clean Si(001)-2×1, strained by −3.0% in its plane, neutral S atom on Si's site, 2.22 nm² cell | HSE06-D3(BJ)//r²SCAN+rVV10 (remark: r2SCAN+rVV10 missed its lab check; includes a rearrangement of the surface; its electronic state is in doubt; may include the trapping of the dopant's carrier) | energy change on moving the atom from the ninth to the fourth layer, beneath a dimer row -1.42 eV